Compound & Space group & System & Theory & Remark & A$_{iso}$(²⁰⁹Bi) [MHz] & Anisotropic ²⁰⁹Bi hyperfine constant b (A∥ = a + 2b) [MHz] \\
\hline
wurtzite ZnO & P63mc & Bi on Zn's site, charge +2, spin 1/2, about C3v symmetry, nucleus: Bi with 4 O at 2.10 to 2.11 Å, part of the defect, 2.1 Å from the atom with the most spin & PBEsol on HSE06 geometries & another electronic state than HSE06's; not a gapped ground state in this method; the isotropic part lacks core polarization & 6468 & 2.31 \\
diamond cubic elemental silicon & - & v$_{Si}$-Bi$_{Si}$ pair, charge 0, spin 1/2, about Cs symmetry, nucleus: Bi with 3 Si at 2.71 Å, part of the defect, 3.35 Å from the atom with the most spin & HSE06 & the ground state is unsure; may be spin-contaminated; the isotropic part lacks core polarization & 1854 & 67.5 \\
disilicon dinitride oxide & Cmc2$_1$, No. 36 & point defect Bi$_{Si}$, charge 0, spin 1/2, about C1 symmetry, nucleus: Bi with 1 O at 2.10 Å and 3 N at 2.10 to 2.12 Å, part of the defect, 2.1 Å from the atom with the most spin & r2SCAN on HSE06 geometries & the isotropic part lacks core polarization & 19183 & 73.2 \\